[r2SCAN+U+rVV10] β-K2SO4-type Rb2CoCl4, (1 0 1) surface, terminated by 2 Cl over Rb: surface energy per unit area = 0.3 J/m^2